transition-state theory on optB88-vdW//r²SCAN+rVV10 gives the reaction MoOCl4 → MoOCl3* + Cl* at a full inhibitor layer of butanal (bound by butanal → C4H7O* + ½ H2; 5.6 per nm²), less one molecule per cell, on bare TiN(100) (1.78 nm² cell, gas at 10 Pa) (remark: not checked against measurements; from a constrained structure, not a true saddle; with estimated vibrations) a log10 of the reaction probability at 400 °C of 0.0.